Simulation summary

Crystal & Space group & Case & Method & Remark & Result \\
\hline
HfS2 & P-3m1 & 1T polytype, in tension along [2-1-10], other stresses relaxed & r2SCAN+rVV10 & not checked against measurements; approximate; only a few wavevectors were tested & critical true stress σc (phonon instability occurs first) 14.9 GPa; tensile engineering strain at first instability 14.5 % \\
CuAl2 (copper dialuminide) & I4/mcm & randomly distributed substitutional W on Al sites, concentration 9% on the aluminum sublattice, 6.2 per 100 sites overall, frozen ions, orientationally averaged & r2SCAN + Kubo-Greenwood on PBEsol geometries & - & residual (zero-temperature) resistivity 91.5 μΩ·cm; residual resistivity per unit defect concentration 15 μΩ cm per % of sites \\
isolated Ta adatom on strained Cu(100) (in-plane εxx = εyy = −3%) & - & - & r2SCAN+rVV10 & functionals disagree on its spin & exchange-reaction energy with a surface atom -1.476 eV \\
bare rutile TiO2(110) & - & ordered monolayer of the phosphonic acid C18H39O3P (R-PO(OH)2 → RPO3H* + H*, R = octadecyl, H* on a surface anion), 2.61 molecules per nm², 1 per cell & optB88-vdW on rev-vdW-DF2 geometries & not checked against measurements; sensitive to the slab's thickness & reaction energy per molecule relative to the uncoated surface and gas-phase molecules (negative = favorable) -4.73 eV \\
free-standing (100) AlN slab (bct, P42/mnm) comprising 6 cation layers & - & indexed using lattice parameters 5.3, 5.3 and 3.1 Å, 2×1 simulation cell, 3 H2O per 33 Å² added to each of the two surfaces & one-shot HSE06 on r2SCAN+rVV10 orbitals and geometries & not checked against measurements; sensitive to the arrangement of H & IE shift vs. bare film (from bulk Ev, avg. of both faces) -0.74 eV \\
amorphous mixed oxide of indium, gallium and zinc in the atomic proportions 2:3:1 & - & O atom (bonded to 3 Ga at 1.87 to 1.98 Å), pristine structure from quench run 5 & r2SCAN with semicore states & such values missed their lab check; a learned potential made the glass & ¹⁷O quadrupolar coupling constant C_Q 3.96 MHz \\
IrCl3 + SiH2Cl2 → Ir(SiH2Cl)Cl4 (gas phase, oxidative addition) & - & - & transition-state theory with Eckart tunneling on ωB97M-V//ωB97X-D3(BJ) & this method missed its lab check on rates; overstated, as the saddle lies below the reactants; may be far slower at low pressure; strong spin-orbit coupling is left out & log10 rate constant (cm3 molecule-1 s-1, 100 °C, high-P limit) -15.5; log10 rate constant (cm3 molecule-1 s-1, 200 °C, high-P limit) -15.4; log10 rate constant (cm3 molecule-1 s-1, 300 °C, high-P limit) -15.4; log10 rate constant (cm3 molecule-1 s-1, 400 °C, high-P limit) -15.3 \\
monoclinic gallium oxide & - & S(O)-Li(Ga) associate, charge +2, on the Ga site with 6 O at 1.94 to 2.07 Å and the O site with 4 Ga at 1.87 to 2.07 Å, atom: Li with 4 O at 1.78 to 2.12 Å, 1 S at 2.30 Å and 2 Ga at 2.58 Å, part of the defect & DFT (r2SCAN) & - & QTAIM atomic charge of Li in the ground state 0.83 e \\
wurtzite gallium nitride & - & P(N)-Li(Ga) associate, charge +1, spin 1/2, about C1 symmetry, nucleus: P with 1 N at 1.75 Å, 1 Li at 2.28 Å and 2 Ga at 2.32 to 2.33 Å, part of the defect and with the most spin & PBEsol on HSE06 geometries & this charge is never the stable one; the isotropic part lacks core polarization; in a test radical the isotropic part was over 25% off the all-electron value & isotropic component of the phosphorus-31 hyperfine tensor 220 MHz; b(³¹P) (A∥ = a + 2b) 155 MHz \\
N_O in amorphous Ga-Zn oxide (Ga:Zn = 5:1) & - & - & HISS & a learned potential made the glass; not checked against measurements, and a related check on crystals missed & standard deviation across sites of the reaction energy ΔE for V_O (q = 0) + ½N2 → filled vacancy (q = -1) at EF = E_CBM 0.45 eV \\
the gas-phase ligand exchange SiCl(CH3)3 + GeH4 → SiHCl(CH3)2 + GeH3CH3 & - & - & transition-state theory with Eckart tunneling on ωB97M-V//ωB97X-D3(BJ) & not checked against measurements & log10 rate constant (cm3 molecule-1 s-1, 100 °C, high-P limit) -58.4; log10 rate constant (cm3 molecule-1 s-1, 200 °C, high-P limit) -49.0; log10 rate constant (cm3 molecule-1 s-1, 300 °C, high-P limit) -42.8; log10 rate constant (cm3 molecule-1 s-1, 400 °C, high-P limit) -38.5 \\
H at an O vacancy site in amorphous In Si oxide with In and Si in the atomic ratio 5:1 & - & - & DFT (r2SCAN) & a learned potential made the glass; not checked against measurements; the RPA puts such levels lower in energy; some of its traps are shallow in r2SCAN, and may ionise in a larger cell; leaves out sites that trap nothing; at some sites another trap is over 1 eV lower & standard deviation among sites of the thermodynamic charge transition level (+1/-1) 0.35 eV; std. dev. of ε(+1/-1) across sites, each charge state taken after any hop to lower energy 0.34 eV \\
wurtzite ZnS containing 4.17 at.% calcium relative to total cations & - & zero stress, one Zn46Ca2S48 SQS supercell, coherent switching path through the planar layered-hexagonal structure & DFT (r2SCAN) & the same calculation in r2SCAN+rVV10 missed its lab check; real films switch at far lower fields & intrinsic coercive field from the maximum slope of the switching path, forward 29.4 MV/cm; theoretical intrinsic coercivity from the steepest slope of the polarization-reversal path, backward 29.5 MV/cm \\
4H-silicon carbide & P63mc & O(i)-Ti(Si) associate, 4H polytype, charge +1, spin 1/2, on the quasi-cubic site of Si, about Cs symmetry, nucleus: Si with 4 C at 1.87 to 1.91 Å, 4.75 Å from the atom with the most spin & DD-PBE0 on HSE06 geometries & - & atomic spin population (Voronoi partitioning) 0.015 electrons \\
a-GeO2 & - & reaction Ge-O + CH3OH → Ge-OCH3 + H-O of one molecule with one Ge-O bond, lowest identified by screening such bonds & r2SCAN on r2SCAN+rVV10 geometries & barely checked against measurements; a learned potential made the glass; probably about 0.2 eV too low, to judge by coupled cluster on molecules; the attacked bond doesn't fully break & transition-state energy relative to the gas-phase molecule and pristine glass 0.05 eV \\
hydroxylated α-Al2O3(0001), with 15.3 bridging OH per nm² & - & band of the Al-O stretch of OH bonded to two Al and Ru (2 modes per cell) at the reacting site after the step O-H* + Ru(EtCp)2 → O-Ru(EtCp)* + EtCpH, 1.4 nm² cell & r2SCAN+rVV10 & such values missed their lab check in r2SCAN+rVV10; the product may have lower forms; less sure, as it couples to atoms that were held & lowest harmonic frequency in the band 634 cm⁻¹; upper end of the band's harmonic frequency range 663 cm⁻¹; harmonic IR band position for out-of-plane polarization 663 cm⁻¹; IR frequency in the harmonic approximation, with the E-field along the surface 647 cm⁻¹ \\
P substituted at the Ni position in non-crystalline Ni50Ta50 & - & site-averaged & RPBE on r2SCAN geometries & not checked against measurements; a learned potential made the glass; only 2 sites gave a value; sites were chosen for an easy hop of the host's atom & attractive interaction energy with a neighbouring Ni vacancy (negative if repulsive) 0.23 eV; barrier to jump into a neighbouring Ni vacancy 0.87 eV \\
decomposition of surface-bound MoF6 to surface-bound MoF5 and F on Mo(321) with 5.4 coadsorbed CH3 per nm² & - & slab area 1.11 × 10⁻¹⁴ cm² per cell & harmonic transition-state theory on RPBE//rev-vdW-DF2 & may be too fast, as any rise to the separated fragments isn't counted; further bonds break past the saddle & base-10 logarithm of the reaction probability per incident gas molecule at 300 °C, if not blocked by the layer 0.0 \\
amorphous Ga-Zn-O with Ga:Zn = 1:5 & - & Zn atom (bonded to 4 O; 3.26 Å from the defect) at interstitial H (charge +1; as a hydroxyl; nearest metals Zn at 2.5 Å, Zn at 2.5 Å, Ga at 2.7 Å, Zn at 2.9 Å and Zn at 3.3 Å) & DFT (r2SCAN) & such values missed their lab check; a learned potential made the glass & ⁶⁷Zn quadrupolar coupling constant C_Q 13.6 MHz; EFG asymmetry parameter η 0.69 \\
gaseous IO & - & name: iodine monoxide & binary-encounter-Bethe (BEB) theory on G0W0 levels//ωB97X-D3(BJ) & not checked against measurements & Maxwellian electron-impact ionization rate coefficient at Te = 2 eV 1.9e-16 m³/s; Maxwellian electron-impact ionization rate coefficient at Te = 3 eV 1.5e-15 m³/s; Maxwellian electron-impact ionization rate coefficient at Te = 5 eV 9.7e-15 m³/s; Maxwellian electron-impact ionization rate coefficient at Te = 10 eV 4.8e-14 m³/s \\
bare Pt(111) & - & C atom (in CH3; bonded to 3 H, and to Pt of the surface) of the adsorbed product of the step SiMe3* → SiMe2* + Me* (earlier: SiMe3(NMe2) dissociates at its bond to NMe2), coverage 0.94 per nm² & RPBE ΔSCF on r2SCAN+rVV10 geometries & its lab check passed, but had no case like this; the program warned about the relaxation's electronic state; the product may have lower forms & C 1s BE (vs. EF, one-point calibration to experiment) 283.20 eV \\
Ru (ruthenium) & P63/mmc & randomly distributed substitutional Zn on Ru sites, mean over directions with stationary atoms, 6.2 defects for every 100 sites of the host lattice & r2SCAN + Kubo-Greenwood on PBEsol geometries & - & residual (zero-temperature) resistivity 36.2 μΩ·cm; residual resistivity per unit defect concentration 5.8 μΩ cm per % of sites \\
Mo at the Σ3 (111)[1-10] symmetric tilt grain boundary in bcc W & - & one solute atom per 0.70 nm² & DFT (r2SCAN) & not checked against measurements & energy change on moving the solute from a substitutional site in bulk W to its most stable site on either fracture surface -0.44 eV \\
AlPt & P213 & isolated 1.22 nm thick (100) slab, 10 atomic layers, both surfaces ending in Al/Pt, truncated 0.92 Å above the next Al/Pt layer, ordered top-side N adsorbate layer, 4.2 × 10¹⁴ atoms/cm² & DFT (r2SCAN) & the adsorbed layer is unstable against desorbing as molecules & z(N) − z(highest film atom) 0.70 Å; shortest N–Al adsorbate–substrate distance 1.80 Å; shortest N–Pt adsorbate–substrate distance 2.05 Å \\